{"formula": "Ba2YCrO6", "sg": "Fm-3m", "xc": "r2SCAN+U", "magnetic moment [μ_B/atom]": 0.10}
{"formula": "monoclinic Sr3TeS2", "sg": "C2/m", "xc": "DFT-r2SCAN", "magnetic moment [μ_B/atom]": 0.00}